We ran r²SCAN on InGa₅As₂PSb₃ (No. 8) (remark: doubtful: it includes the strain energy of another functional's geometry) and found that its energy of mixing from InGa5As3Sb3 and InGa5P3Sb3 in the Cm structure is 3.254 meV/atom.